Calculated properties

Q: What does HISS give for C on Si's site with added F near the interface of nitrided SiO2 on the polar faces of 4H-SiC (4H-SiC (0001) Si-face/SiO2 after nitridation, interface 1, 0.7 Å into the 4H-SiC) (remark: one site in one model; the same calculation in HSE06 missed its lab check)?
A: The transition level above valence band of 4H-SiC (+1/-1) is 2.02 eV.